DFT results

## bare Ru(0001) vs. methylated amorphous SiO₂ standing in for SiOCH, σ(Si-CH₃) = 2.8 nm⁻², σ(OH) = 1.4 nm⁻², initial uptake of bis(ethylcyclopentadienyl)ruthenium after the inhibitor benzaldehyde (100 Pa; a layer with a one-molecule gap in each cell wherever it stays), 10 Pa precursor partial pressure
transition-state theory on rev-vdW-DF2//r²SCAN+rVV10 (no better than guessing on published processes) results
remark: this method missed its lab check on sticking probabilities; first steps on ideal surfaces, not a film's selectivity; one patch of a glass that a learned potential made; the slab may have a lower form; this approach missed its lab check on selectivity; uptake on Ru(0001) may be too high; uptake on SiOCH is rough
log10 of the uptake rate on Ru(0001) over that on SiOCH (250 °C): 17.1
log10 of the uptake rate on Ru(0001) over that on SiOCH (350 °C): 13.7